Computed values

(110)-oriented elpasolite Rb2NaCrF6 surface, 11.9 Å film | r2SCAN+rVV10 | ionization potential (IP): 5.28 eV
(001)-oriented Zn2WO4 surface in C2/c, 8.7 Å film | SOGGA (remark: doubtful: the cells may differ in a second way, such as a distortion that only some of them made, so their differences needn't come from the stated change) | ionization potential (IP): 5.14 eV
RuSbAs in P21/c, (110) surface, 12.4 Å film | DFT-r2SCAN | ionization potential (IP): 4.76 eV
4H-PbI2 in P63mc, sheet, 1 layer | PBEsol+D3 | ionization potential (IP): 6.17 eV
(100)-oriented CaAg2GeS4 surface in I222, 16.9 Å film | r2SCAN+D3(BJ) | ionization potential (IP): 5.35 eV
(110)-oriented vacancy-ordered double perovskite Rb2PdBr6 surface, 14.6 Å film | r2SCAN+D3(BJ)-ATM | ionization potential (IP): 6.70 eV
(010)-oriented CsOsNO3 surface in Pnma, 10.9 Å film | HISS+SOC | ionization potential (IP): 8.48 eV
ZrI2, free-standing 2D crystal | sX-LDA | ionization potential (IP): 4.42 eV
(100)-oriented ScAlN2 surface in P4/nmm, 12.3 Å film | DFT-HSE06 | ionization potential (IP): 4.44 eV
(010)-oriented RbNbS3 surface in Cmc21, 18.2 Å film | DFT-HSE06 | ionization potential (IP): 5.01 eV
(100)-oriented RaI4 surface in P-1, 5.8 Å film | DFT-r2SCAN | ionization potential (IP): 6.49 eV
(010)-oriented Tl2PdHgCl6 surface in C2/m, 10.2 Å film | DFT-r2SCAN | ionization potential (IP): 6.55 eV
LaOAt, sulfur dopant on an oxygen site (S_O) in a sheet, 1 in 8 | DFT-r2SCAN | ionization potential (IP): 6.17 eV
ScSiSe3, free-standing 2D crystal | DFT (LDA) | ionization potential (IP): 6.37 eV
MgCuP in P63mc, (10-10) surface, 6.8 Å film | DFT (LDA) | ionization potential (IP): 4.69 eV
RbGeF2Cl in P21/m, (010) surface, 18.0 Å film | HISS | ionization potential (IP): 6.94 eV